Calculated properties

- cyclo[C(CH2CH3)(SiCl3)CHCHCHCH] adsorbed on Si-terminated NiSi2(111): detailed balance with unit sticking on optB88-vdW//rev-vdW-DF2 (remark: the same calculation in rev-vdW-DF2 missed its lab check on binding energies) desorption rate constant at 200 °C, log10(k/s⁻¹) 8.4, desorption rate constant at 300 °C, log10(k/s⁻¹) 10.3, desorption rate constant at 400 °C, log10(k/s⁻¹) 11.5
- cyclo[C(CH2CH3)CH2CH2CHCHCH]* on Mo(321): detailed balance with unit sticking on r2SCAN+rVV10//rev-vdW-DF2 (remark: the same calculation in rev-vdW-DF2 missed its lab check on binding energies) desorption rate constant at 200 °C, log10(k/s⁻¹) -17.7, desorption rate constant at 300 °C, log10(k/s⁻¹) -11.4, desorption rate constant at 400 °C, log10(k/s⁻¹) -6.9
- Al(CH3)Cl2/Rh(111): detailed balance with unit sticking on r2SCAN+rVV10//rev-vdW-DF2 (remark: the same calculation in rev-vdW-DF2 missed its lab check on binding energies; the slab's lower magnetic state isn't used) desorption rate constant at 200 °C, log10(k/s⁻¹) -8.2, desorption rate constant at 300 °C, log10(k/s⁻¹) -3.9, desorption rate constant at 400 °C, log10(k/s⁻¹) -0.8
- SiBr2I2 adsorbate on the silicon-terminated (112) face of tetragonal-phase WSi2: detailed balance with unit sticking on optB88-vdW//rev-vdW-DF2 (remark: the same calculation in rev-vdW-DF2 missed its lab check on binding energies; an adsorbate has partly split; a pose with a barely broken bond is lower; some starts fell apart, so it may be short-lived) desorption rate constant at 200 °C, log10(k/s⁻¹) 2.9, desorption rate constant at 300 °C, log10(k/s⁻¹) 5.2, desorption rate constant at 400 °C, log10(k/s⁻¹) 6.8
- Al(N(CH3)2)F2(ads) on NiAl(110) terminated by a mixed Al/Ni layer: detailed balance with unit sticking on optB88-vdW//rev-vdW-DF2 (remark: the same calculation in rev-vdW-DF2 missed its lab check on binding energies) desorption rate constant at 200 °C, log10(k/s⁻¹) -6.0, desorption rate constant at 300 °C, log10(k/s⁻¹) -1.8, desorption rate constant at 400 °C, log10(k/s⁻¹) 1.2
- CH3Cl on the Al/Sc-terminated (111) surface of Al3Sc: detailed balance with unit sticking on optB88-vdW//rev-vdW-DF2 (remark: the same calculation in rev-vdW-DF2 missed its lab check on binding energies) desorption rate constant at 200 °C, log10(k/s⁻¹) 8.7, desorption rate constant at 300 °C, log10(k/s⁻¹) 9.7, desorption rate constant at 400 °C, log10(k/s⁻¹) 10.4
- PtF6(ads) on PtSi(011) (b < a < c setting) with outermost Si layer: detailed balance with unit sticking on rev-vdW-DF2 (remark: this method missed its lab check on binding energies; some starts fell apart, so it may be short-lived) desorption rate constant at 200 °C, log10(k/s⁻¹) -51.1, desorption rate constant at 300 °C, log10(k/s⁻¹) -39.3, desorption rate constant at 400 °C, log10(k/s⁻¹) -31.1
- SiH3Cl on a tetragonal MoSi2(110) surface terminated by both Mo and Si atoms: detailed balance with unit sticking on optB88-vdW//rev-vdW-DF2 (remark: the same calculation in rev-vdW-DF2 missed its lab check on binding energies) desorption rate constant at 200 °C, log10(k/s⁻¹) 0.6, desorption rate constant at 300 °C, log10(k/s⁻¹) 3.3, desorption rate constant at 400 °C, log10(k/s⁻¹) 5.2
- adsorbed Al(CH3CH(CH2)CH3)2Cl on the Al–Rh-terminated (110) surface of RhAl: detailed balance with unit sticking on r2SCAN+rVV10//rev-vdW-DF2 (remark: the same calculation in rev-vdW-DF2 missed its lab check on binding energies; an adsorbate has partly split) desorption rate constant at 200 °C, log10(k/s⁻¹) -7.1, desorption rate constant at 300 °C, log10(k/s⁻¹) -2.6, desorption rate constant at 400 °C, log10(k/s⁻¹) 0.6
- Ti(N(CH3)2)4 adsorbed on Si/Ti-terminated C54-TiSi2(131) (axes a < b < c): detailed balance with unit sticking on rev-vdW-DF2 (remark: this method missed its lab check on binding energies; some starts fell apart, so it may be short-lived) desorption rate constant at 200 °C, log10(k/s⁻¹) -4.7, desorption rate constant at 300 °C, log10(k/s⁻¹) 0.3, desorption rate constant at 400 °C, log10(k/s⁻¹) 3.8
- Al(dmap)Cl2 adsorbed on Al-terminated θ-CuAl2(001), dmap: 1-dimethylamino-2-propoxide: detailed balance with unit sticking on r2SCAN+rVV10//rev-vdW-DF2 (remark: the same calculation in rev-vdW-DF2 missed its lab check on binding energies) desorption rate constant at 200 °C, log10(k/s⁻¹) -1.4, desorption rate constant at 300 °C, log10(k/s⁻¹) 2.0, desorption rate constant at 400 °C, log10(k/s⁻¹) 4.3
- HCHO adsorbed on Al-terminated RuAl(100): detailed balance with unit sticking on rev-vdW-DF2 (remark: this method missed its lab check on binding energies) desorption rate constant at 200 °C, log10(k/s⁻¹) -2.6, desorption rate constant at 300 °C, log10(k/s⁻¹) 0.7, desorption rate constant at 400 °C, log10(k/s⁻¹) 3.1